DFT results

compound, space group, method, remark, formation enthalpy [eV per atom]
NaTl2TaO4, "Cm, no. 8", TPSS, doubtful: it includes the strain energy of another functional's geometry, -1.81
SrCaNI, "R3m, no. 160", PBEsol, -, -1.29
In2Al4N3As3, P3m1, MACE-MPA-0 (machine-learned potential), -, -0.34
Cu2CdSnS2Te2, "Fmm2, no. 42", PBEsol, -, -0.26